ThB12 (Fm-3m), (001) surface, 3.8 Å film
functional: r2SCAN meta-GGA
computed VBM–CBM gap: 0.00 eV

N$_2$SiZn (P3m1, trigonal)
functional: DFT (PBEsol)
computed VBM–CBM gap: 0.68 eV